{"compound": "cesium sodium titanium telluride (CsNaTiTe3)", "space_group": "C2/c, #15", "method": "r²SCAN+rVV10", "electric field gradient V_zz at Cs [×10²¹ V/m²]": -3.57, "asymmetry parameter η of the Cs EFG tensor": 0.89, "modulus of the cesium nuclear quadrupole coupling e²Qq/h [MHz]": 0.296, "highest-frequency Cs NQR line [MHz]": 0.058, "electric field gradient V_zz at Na [×10²¹ V/m²]": 0.17, "asymmetry parameter η of the Na EFG tensor": 0.07}
{"compound": "SrPdAl4", "space_group": "Pmma", "method": "r2SCAN", "electric field gradient V_zz at Sr [×10²¹ V/m²]": 3.39, "asymmetry parameter η of the Sr EFG tensor": 0.92, "modulus of the strontium nuclear quadrupole coupling e²Qq/h [MHz]": 25.0, "highest-frequency Sr NQR line [MHz]": 3.86, "electric field gradient V_zz at Pd [×10²¹ V/m²]": -3.86, "asymmetry parameter η of the Pd EFG tensor": 0.51}